Simulation summary

With r2SCAN+rVV10, we obtain for Sr3Fe2O5Cl2 (I4/mmm) a density ρ of 4.77 g cm⁻³, a ΔE vs. competing phases of -25 meV per atom and a crystal binding energy relative to isolated atoms of 5.32 eV/atom.